Q: What does TASK give for a Ga dangling bond with three N back-bonds plus an added O atom near the interface between SiO2 and the polar faces of Al0.25Ga0.75N (in Al0.25Ga0.75N, 0.6 Å from the metal-polar Al0.25Ga0.75N(0001)/SiO2 interface (no. 1)) (remark: one site in one model; a lower structure may be missing; the passivant also bonds to other atoms; the passivant doesn't stay bonded at the defect; the defect moves or rebonds away from this site; the same calculation in HSE06 missed its lab check)?
A: The Fermi level position above the Al0.25Ga0.75N VBM where the stable charge state changes between +1 and -1 is 0.48 eV.